DFT results

monoclinic ordered Si0.5Ge2.5N4 (Pm) by revPBE+D3(BJ) → alloy formation enthalpy from the P63/m parent compounds Si3N4 and Ge3N4 11.56 meV/atom